{"compound": "Au3 Cr1", "space_group": "Pm-3m", "method": "PET-OMat-S (machine-learned potential)", "average volume per atom [A^3/atom]": 17.4}
{"compound": "C2 Ga1 O6 Rb1", "space_group": "R-3", "method": "SevenNet-0 (machine-learned potential)", "average volume per atom [A^3/atom]": 13.4}
{"compound": "Al2 Ga3 P5", "space_group": "I-4m2", "method": "PBEsol+D3(BJ)+SOC", "average volume per atom [A^3/atom]": 19.8}
{"compound": "Rb2Au6Se3S", "space_group": "Cm", "method": "r2SCAN", "average volume per atom [A^3/atom]": 29.3}
{"compound": "MgTi2Cr", "space_group": "P4/mmm", "method": "SevenNet-0 (machine-learned potential)", "average volume per atom [A^3/atom]": 17.0}
{"compound": "Fe1 O1 Pd1 Te1", "space_group": "P4/nmm", "system": "at 4.5 GPa", "method": "MACE-MPA-0 (machine-learned potential)", "remark": "doubtful: this method may have relaxed the cell to another structure than the given one", "average volume per atom [A^3/atom]": 16.6}
{"compound": "Ag1 I4 Li2 Na1", "space_group": "I-42m", "system": "-3% uniaxial strain along [110]", "method": "PBEsol", "average volume per atom [A^3/atom]": 34.7}
{"compound": "Ag1 Au1", "space_group": "Pmma", "method": "N12", "average volume per atom [A^3/atom]": 17.2}